Within SevenNet-0 (machine-learned potential), rhombohedral CuPtF6 (space group R-3, no. 148) is found to have a shear modulus (Hill average) of 11.23 GPa, a Young's modulus (Hill average) of 30.22 GPa, an elastic constant C11 of 43.00 GPa, an elastic constant C12 of 19.34 GPa, an elastic constant C13 of 29.50 GPa and an elastic constant C33 of 62.54 GPa.
rhombohedral ordered In0.2Ga0.8P (space group R3m, no. 160) was studied in r2SCAN+SOC, where its mean electron mass equals 0.21 electron masses.
ScZn3InO6 (space group R3m) was studied in DFT (PBEsol), where its theoretical smallest direct gap equals 1.322 eV.
Within hybrid DFT (HSE06), monoclinic Sr2Ag3In (space group Cm, no. 8) is found to have a density of states within about 0.2 eV of the Fermi level of 0.480 states/eV per atom, a shear modulus (Hill average) of 15.07 GPa, a Young's modulus (Hill average) of 39.95 GPa, a Poisson's ratio (Hill average) of 0.326, a longitudinal speed of sound in a polycrystal of 3.069 km/s and a transverse speed of sound in a polycrystal of 1.560 km/s.
rhombohedral ordered Ge0.375Si0.625 (space group R3m, no. 160) (under uniaxial strain of -1.6% in the [0001] direction) was studied in DFT (r2SCAN) (remark: without LO-TO splitting), where its top optical phonon equals 499 cm⁻¹.
tetragonal SrMg2H6 (space group P4/mmm, no. 123) was studied in N12, where its hole mass (harmonic mean over directions) equals 0.591 m_e, its shear modulus (Hill average) equals 27.10 GPa, its Young's modulus (Hill average) equals 67.56 GPa, its elastic constant C11 equals 86.74 GPa and its elastic constant C12 equals 9.07 GPa.
triclinic Li2InAlSeS3 (space group P1, no. 1) (-0.8% (001) biaxial strain) was studied in PET-MAD-S 1.6 (machine-learned potential) (remark: without LO-TO splitting), where its top optical phonon equals 428 cm⁻¹.
Within DFT (LDA), CaPbCl4 (space group P4/mmm) (remark: without LO-TO splitting) is found to have a top optical phonon of 229 cm⁻¹.
rhombohedral NaLi4NBr2 (space group R-3m, no. 166) was studied in DFT (PBEsol), where its energy of formation equals -1.03 eV per atom.
Within DFT (LDA), Mg2SeTe (space group P4/mmm) is found to have a lowest optical phonon at the zone centre (negative if imaginary) of 41.28 cm⁻¹.
Within DFT (LDA), trigonal SrCa2Sb2 (space group P-3m1, no. 164) is found to have a theoretical smallest direct gap of 1.634 eV.
Ti6Zn2C (space group P4/mmm) was studied in DFT (PBEsol), where its density of states within about 0.2 eV of the Fermi level equals 0.882 states/eV per atom, its shear modulus (Hill average) equals 88.39 GPa, its Young's modulus (Hill average) equals 218.2 GPa, its elastic constant C11 equals 280.7 GPa, its elastic constant C12 equals 70.15 GPa and its elastic constant C13 equals 81.70 GPa.